With r2SCAN+rVV10, we obtain for a sheet of monoclinic OsTlOCl₄ [C2/m, monoclinic] (1 layer) (remark: doubtful) a density of states within about 0.2 eV of the Fermi level of 0.448 states/eV per atom.

Calculations on tetragonal LaIr₂B₂C [I4/mmm, tetragonal] with sX-LDA yield a density of states within about 0.2 eV of the Fermi level of 0.256 states/eV per atom.

Calculations on a (101̄0)-oriented surface of hexagonal Y₃CuGa₂Al₃ [P6̄2m, hexagonal] (12.0 Å film) with r²SCAN yield a density of states within about 0.2 eV of the Fermi level of 0.419 states/eV per atom.

Calculations on a (0001)-oriented surface of hexagonal Fe₃As [P6₃/mmc, hexagonal] (6.3 Å film) with LDA+SOC yield a density of states within about 0.2 eV of the Fermi level of 1.036 states/eV per atom, a largest spin moment on one atom of 2.386 μB and a largest orbital moment on one atom, in size of 0.079 μB.

With r²SCAN, we obtain for the (110) surface of Sc6N5 [C2/m] (9.1 Å film) a density of states within about 0.2 eV of the Fermi level of 0.532 states/eV per atom.

Calculations on a (311)-oriented surface of cubic PtCu₃ [Pm3̄m, cubic] (6.6 Å film) with r²SCAN yield a density of states within about 0.2 eV of the Fermi level of 0.363 states/eV per atom.

Calculations on monoclinic Fe₂Zr₃Si₄ [C2/m, monoclinic] with GGA-PBEsol yield a density of states within about 0.2 eV of the Fermi level of 0.521 states/eV per atom, a shear modulus (Hill average) of 103.5 GPa, a Young's modulus (Hill average) of 258.2 GPa, a Poisson's ratio (Hill average) of 0.248, a longitudinal speed of sound in a polycrystal of 7.120 km/s and a transverse speed of sound in a polycrystal of 4.120 km/s.

Calculations on a (100)-oriented surface of tetragonal Y₄BiTe₃ [I4/mmm, tetragonal] (15.3 Å film) with HSE yield a density of states within about 0.2 eV of the Fermi level of 0.397 states/eV per atom.